Computed values

With DFT (PBE), we obtain for the (100) surface of Si2CGe [Pmn2_1] (film 10.1 angstroms in thickness) (remark: doubtful: it includes the strain energy of another functional's geometry) a specific surface energy of 0.9 J/m2. With PBE+D3(BJ), we obtain for InGaNAs [R3m] (remark: doubtful) a density of electronic states g(E) within roughly 0.4 eV on either side of the Fermi level of 0.091 states/eV per atom. With DFT (PBEsol), we obtain for the (100) surface of VTiO4 [I-4m2] (film 5.6 angstroms in thickness) a specific surface energy of 0.7 J/m2. Calculations on a 2D sheet of ordered BiSbSe1.5Te1.5 [Cm] (layer count 1) with PBE+D3 yield a calculated E_g^dir of 1.131 eV. Calculations on the (11-20) surface of Ga2InSbAs2 [P3m1] (film 4.3 angstroms in thickness) with PBE+D3 (remark: doubtful: it includes the strain energy of another functional's geometry) yield a specific surface energy of 0.5 J/m2. Calculations on the (110) surface of ordered Sc0.5Al0.5N [P4/mmm] (film 12.9 angstroms in thickness) with LDA (VWN) (remark: doubtful: it includes the strain energy of another functional's geometry) yield a specific surface energy of 1.3 J/m2. Calculations on a 2D sheet of BiSbN2F2 [C2/c] (layer count 1) with DFT-LDA yield a calculated energy gap of 1.7 eV. With DFT (PBEsol), we obtain for the (110) surface of Au4Mn [I4/m] (film 13.7 angstroms in thickness) an average nearest-neighbor distance of 2.764 Å, a distance between the top and bottom atomic planes of the slab of 12.43 Å and a shortest interatomic distance d_min of 2.691 Å.